[HSE06-D3(BJ)//r2SCAN+rVV10] a-SiO2 (4.1 OH/nm²), reaction O-H* + Zr(NMe2)4 → O-Zr(NMe2)3* + HNMe2 (Zr(NMe2)4 = tetrakis(dimethylamido)zirconium) at a full inhibitor layer of acetic acid (bound by AcOH + OH* → C2H3O2* + H2O; 3.4 per nm²), less one molecule per cell,, 1.45 nm² cell (remark: not checked against measurements; from a constrained structure, not a true saddle; one patch of a glass that a learned potential made; the slab has a lower form): transition-state energy (relative to the separated reactants) = -0.86 eV, activation barrier (from the adsorbed state) = 0.05 eV